DFT results

We ran HSE06 hybrid DFT on Mn2P2O7 [No. 14] and found that its net magnetic moment is 0.91 μB per atom.
We ran DFT (PBEsol) on RuRb4O4 [No. 12] and found that its net magnetic moment is 0.22 μB per atom.
We ran r2SCAN meta-GGA on Fe3Na5K4F18 [No. 164] and found that its net magnetic moment is 0.50 μB per atom.
We ran r2SCAN+rVV10 on In2AgAu2Co [No. 160] (using the PdAu2AgIn2 cell parameters) and found that its net magnetic moment is 0.32 μB per atom.
When Al2Ir3Mn [No. 164] (pressurized to 5 GPa) is calculated with vdW-DF-C09, the net magnetic moment is 0.67 μB per atom.
We ran HSE06 hybrid DFT on MnFe5Al4 [P4/mmm] and found that its net magnetic moment is 1.26 μB per atom.
We ran DFT (PBEsol) on Pd9MnTa2 [No. 139] ([100] axis strained uniaxially by -2.4%) (remark: not the ground state) and found that its net magnetic moment is 0.41 μB per atom.
When Ni6FeHf [No. 123] ([001] axis strained uniaxially by +2%) is calculated with LDA (VWN), the net magnetic moment is 0.56 μB per atom.
We ran PBEsol+SOC on Fe2Co5Ni [I4/mmm] (-3% uniaxial strain along [001]) and found that its net magnetic moment is 1.67 μB per atom.
We ran TASK on NbTiVS6 [No. 146] and found that its net magnetic moment is 0.22 μB per atom.
We ran PBEsol+SOC on InAg2Rh3 [No. 123] and found that its net magnetic moment is 0.21 μB per atom.
When Rh2CoSe4 [No. 12] is calculated with DFT (PBEsol), the net magnetic moment is 0.10 μB per atom.
We ran SOGGA on Ir2FeHf3 [No. 123] (under biaxial strain of +2.4% in the (001) plane, other dimensions fixed) (remark: doubtful) and found that its net magnetic moment is 0.10 μB per atom.
When Ni5Fe3 [No. 166] (-0.8% equibiaxial strain in (0001)) is calculated with r2SCAN meta-GGA, the net magnetic moment is 1.49 μB per atom.
We ran r2SCAN meta-GGA on CeCuHf2N4 [Cmcm] (+2.4% biaxial strain in the (001) plane, other dimensions held) (remark: doubtful: the cell isn't fully relaxed) and found that its net magnetic moment is 0.10 μB per atom.
We ran DFT (PBEsol) on Mn6GaGe [P4/mmm] (+2% biaxial strain in the (100) plane, other dimensions held) and found that its net magnetic moment is 0.29 μB per atom.